HfWO5 (space group C2, no. 5), +3.6% biaxial strain in the (100) plane; r²SCAN; average electron effective mass: 2.30 mₑ
Ge2Y2Te5 (space group P-3m1, no. 164); rev-vdW-DF2; average electron effective mass: 0.18 mₑ
YScTa2O8 (space group P2, no. 3), +1.6% biaxial strain in the (001) plane, other dimensions held; GGA-PBEsol (remark: doubtful); average electron effective mass: 2.57 mₑ
ordered W0.5Mo0.5O3 (space group P2_1, no. 4), +3% uniaxial strain along [100]; GGA-PBEsol; average electron effective mass: 0.38 mₑ
ordered In0.8Al0.2P (space group R3m, no. 160), +2.4% biaxial strain in the (10-10) plane; GGA-PBE; average electron effective mass: 0.05 mₑ
Mg2TiGeO6 (space group R3, no. 146); r²SCAN (remark: doubtful); average electron effective mass: 2.42 mₑ
ZnSc2O4 (space group Fd-3m, no. 227); revPBE; average electron effective mass: 0.45 mₑ
orthorhombic SiS2 (space group Ibam), -2.25% uniaxial strain along [010]; PBE+D3; average electron effective mass: 0.95 mₑ
ordered ScIn0.5Al0.5O3 (space group R3, no. 146); GGA-PBE; average electron effective mass: 0.46 mₑ
ordered Hf0.5Zr0.25Ti0.25O2 (space group C222, no. 21); GGA-PBEsol; average electron effective mass: 0.85 mₑ
GeZnO2 (space group P4mm, no. 99); r²SCAN+rVV10 (remark: doubtful); average electron effective mass: 0.54 mₑ
ordered Sn0.75Si0.25O2 (space group Cmmm, no. 65), +1% biaxial strain in the (100) plane; GLLB-SC; average electron effective mass: 0.26 mₑ